compound  space group  functional  modulus of rigidity (G) [GPa]  tensile modulus [GPa]
tetragonal Ta2PbO6  P4/mmm, tetragonal  r2SCAN  96  250
Mn2HTe  P21  r2SCAN  14  34
tetragonal Al2GaMg  P4/mmm, tetragonal  r²SCAN+rVV10  35  90
monoclinic ordered AgIn0.5Ga0.5TeSe  Pc, monoclinic  r2SCAN  16  42